First-principles data

[r2SCAN on HSE06 geometries] monoclinic hafnium oxide [P21/c, monoclinic], point defect Hf_i, charge +3, spin 1/2, about C1 symmetry, nucleus: Hf with 7 O at 2.00 to 2.24 Å, 2.92 Å from the atom with the most spin (remark: hardly checked against measurements for such a metal; the orbital term is left out, and may be large; the isotropic part lacks core polarization): Hf-177 isotropic HFCC = -6.60 MHz, dipolar ¹⁷⁷Hf hyperfine coupling constant T (A∥ = a_iso + 2T) = 1.17 MHz